[DFT (r2SCAN)] double perovskite Ba₂MgOsO₆: largest local moment = 0.89 Bohr magnetons, volume magnetization μ_0M = 0.18 T, magnitude of the spin polarisation P at the Fermi energy = 100 %, ferromagnetic stabilization energy relative to the lowest competing magnetic order = 18 meV per magnetic atom